{"compound": "a-As₂Se₃", "system": "one N2 molecule, at one cell's bottleneck, centred 2.2 Å from the nearest atom of the undisturbed glass, closest contact N to As 2.96 Å", "method": "r²SCAN on r²SCAN+rVV10 geometries", "remark": "not checked against measurements; a learned potential made the glass; a lower path may be missing", "barrier to permeation (highest point of the easiest path through the glass, relative to the free gas) [eV]": 1.12, "barrier to diffusion (highest point of the easiest path through the glass, relative to the lowest site) [eV]": 1.04}
{"compound": "a-Zr₂Al₂O₇", "system": "one N2 molecule, at one cell's bottleneck, in a ring of 3 Al, 2 Zr and 5 O atoms, centred 1.45 Å from the nearest atom of the undisturbed glass, closest contact N to O 2.20 Å", "method": "PBE0-D3(BJ) on r²SCAN+rVV10 geometries", "remark": "not checked against measurements; a learned potential made the glass; bonds of the glass change; for the intact gas, which may also react with the glass; a lower path may be missing", "barrier to permeation (highest point of the easiest path through the glass, relative to the free gas) [eV]": 5.16, "barrier to diffusion (highest point of the easiest path through the glass, relative to the lowest site) [eV]": 4.13}
{"compound": "a-GeO₂", "system": "one N2 molecule, at one cell's bottleneck, in a ring of 7 Ge and 7 O atoms, centred 2.38 Å from the nearest atom of the undisturbed glass, closest contact N to O 2.70 Å", "method": "PBE0-D3(BJ) on r²SCAN+rVV10 geometries", "remark": "not checked against measurements; a learned potential made the glass", "barrier to permeation (highest point of the easiest path through the glass, relative to the free gas) [eV]": 0.54, "barrier to diffusion (highest point of the easiest path through the glass, relative to the lowest site) [eV]": 0.80}
{"compound": "a-Sc₂O₃", "system": "one H2 molecule, at one cell's bottleneck, in a ring of 3 Sc and 3 O atoms, centred 1.83 Å from the nearest atom of the undisturbed glass, closest contact H to O 1.87 Å", "method": "rev-vdW-DF2 on r²SCAN+rVV10 geometries", "remark": "not checked against measurements; a learned potential made the glass; bonds of the glass change; for the intact gas, which may also react with the glass", "barrier to permeation (highest point of the easiest path through the glass, relative to the free gas) [eV]": 2.05, "barrier to diffusion (highest point of the easiest path through the glass, relative to the lowest site) [eV]": 1.29}
{"compound": "a-GeS₂", "system": "one Ne atom", "method": "PBE0-D3(BJ) on r²SCAN+rVV10 geometries", "remark": "not checked against measurements; a learned potential made the glass; in some cells the top is approximate, as no saddle converged, or the barrier is only a lower bound for its path", "barrier to permeation (highest point of the easiest path through the glass, relative to the free gas, median over 5 cells) [eV]": 0.30}
{"compound": "a-MgAl₂O₄", "system": "one triplet O2 molecule, at one cell's bottleneck, in a ring of 3 Al, 2 Mg and 5 O atoms, centred 1.61 Å from the nearest atom of the undisturbed glass, closest contact O to O 2.21 Å", "method": "PBE0-D3(BJ) on r²SCAN+rVV10 geometries", "remark": "not checked against measurements; a learned potential made the glass; bonds of the glass change; the search can miss sites where the gas takes an electron or reacts; for the intact gas, which may also react with the glass; the gas is partly an ion, which semilocal DFT favours; a lower path may be missing", "barrier to permeation (highest point of the easiest path through the glass, relative to the free gas) [eV]": 3.63, "barrier to diffusion (highest point of the easiest path through the glass, relative to the lowest site) [eV]": 3.05}
{"compound": "amorphous Y2Si2O7", "system": "one Ne atom, at one cell's bottleneck, in a ring of 2 Y, 2 Si and 4 O atoms, centred 1.51 Å from the nearest atom of the undisturbed glass, closest contact Ne to O 2.22 Å", "method": "PBE0-D3(BJ) on r²SCAN+rVV10 geometries", "remark": "not checked against measurements; a learned potential made the glass; bonds of the glass change", "barrier to permeation (highest point of the easiest path through the glass, relative to the free gas) [eV]": 2.06, "barrier to diffusion (highest point of the easiest path through the glass, relative to the lowest site) [eV]": 1.95}